Computed values

## Mg3Cd (P63/mmc)
r2SCAN results
Im ε_inter at ħω = 3 eV: 4.2
Im ε_inter at ħω = 5 eV: 0.67